| crystal | symmetry | case | theory | result |
|---|---|---|---|---|
| Sr2AlNbO6 | P4/mmm | - | MACE-MPA-0 (machine-learned potential) | lowest Γ-point phonon frequency excluding acoustic modes (imaginary reported as negative) 55.90 cm⁻¹ |
| SnZnO2 | P4mm | at 1 GPa | r2SCAN+D3(BJ) | volume change -2.775 % |